Calculated properties

crystal, space group, case, method, remark, result
Ge1 Se3 Si1, "C2/m, No. 12", Al_Si center, hybrid DFT (HSE06), further charges may be stable, transition level above valence band (0/-1) 0.11 eV; transition level below conduction band (0/-1) 1.43 eV
HfO2, Pca21, Sr on Hf's site next to interstitial H, PBE0, -, transition level above valence band (-1/-3) 4.53 eV
olivine manganese orthogermanate(100) slab, -, "outermost layer Mn, subsurface 2 O, from the bulk band edges", r2SCAN+U, -, electron affinity 2.81 eV
ordered ZnSe₀.₈₇₅S₀.₁₂₅(110) slab, "F4̄3m, No. 216", "outermost layer Zn₄Se₄, subsurface Zn₄Se₃S, from the bulk band edges", hybrid DFT (HSE06), -, electron affinity 3.87 eV